Formula	Symmetry	Case	Theory	Remark	Result
4H-silicon carbide	-	H–O complex (H_i–O_i), net spin 1 μB at charge 0 and 0 μB at charge -1, in a metastable form at charge 0	HSE06	one charge is never the lowest (negative U); such energies were too low in their lab check	vertical emission energy if radiative (electron capture at charge 0) 1.72 eV; vertical photoionization energy (electron release from charge -1) 2.92 eV; vertical emission energy if radiative (hole capture at charge -1) 0.22 eV; vertical photoionization energy (hole release from charge 0) 1.42 eV
gallium phosphide	-	Cu at the Ga position, net spin 1 μB at charge -1 and 0 μB at charge -2	DD-r2SCAN	such values missed their lab check	vertical emission energy if radiative (electron capture at charge -1) 1.34 eV; vertical photoionization energy (electron release from charge -2) 1.60 eV; vertical emission energy if radiative (hole capture at charge -2) 0.75 eV; vertical photoionization energy (hole release from charge -1) 1.01 eV
diamond cubic Si	Fd-3m	S on Si's site next to Se on Si's site, net spin 1 μB at charge +1 and 0 μB at charge 0	DD-r2SCAN	depends on the cell's size; such values missed their lab check	vertical emission energy if radiative (electron capture at charge +1) 0.16 eV; vertical photoionization energy (electron release from charge 0) 0.19 eV; vertical emission energy if radiative (hole capture at charge 0) 0.95 eV; vertical photoionization energy (hole release from charge +1) 0.99 eV
β-silicon nitride	-	B–C complex (B_Si–C_Si), net spin 2 μB at charge +1 and 1 μB at charge 0, in a metastable form at charge 0	HISS	such values missed their lab check	vertical emission energy if radiative (electron capture at charge +1) 4.11 eV; vertical photoionization energy (electron release from charge 0) 6.41 eV; vertical emission energy if radiative (hole capture at charge 0) 0.21 eV; vertical photoionization energy (hole release from charge +1) 2.52 eV
β-gallium oxide	-	F–vacancy complex (F_O–V_Ga), on the Ga site with 4 O neighbours at a mean 1.84 Å and the O site with 3 Ga neighbours at a mean 1.91 Å, net spin 2 μB at charge 0 and 1 μB at charge -1	DD-r2SCAN	such values missed their lab check	vertical emission energy if radiative (electron capture at charge 0) 2.00 eV; vertical photoionization energy (electron release from charge -1) 4.88 eV
bixbyite In2O3	Ia-3	Se on O's site, net spin 1 μB at charge +1 and 0 μB at charge 0	DD-r2SCAN	one charge is never the lowest (negative U); such values missed their lab check	vertical emission energy if radiative (electron capture at charge +1) 0.36 eV; vertical photoionization energy (electron release from charge 0) 2.68 eV
IGZO	P2/m	W–O complex (W_In–O_i), with its cations ordered, on the In site with 6 O neighbours at a mean 2.19 Å, net spin 1 μB at charge +2 and 0 μB at charge +1, in a metastable form at charge +1	r2SCAN	one charge is never the lowest (negative U); such energies were too low in their lab check	vertical emission energy if radiative (electron capture at charge +2) 0.36 eV; vertical photoionization energy (hole release from charge +2) 1.43 eV
cubic diamond (carbon)	-	Re substitutional, net spin 2 μB at charge +1 and 1 μB at charge 0	r2SCAN	such energies were too low in their lab check	vertical emission energy if radiative (electron capture at charge +1) 3.18 eV; vertical photoionization energy (electron release from charge 0) 3.26 eV; vertical emission energy if radiative (hole capture at charge 0) 1.10 eV; vertical photoionization energy (hole release from charge +1) 1.18 eV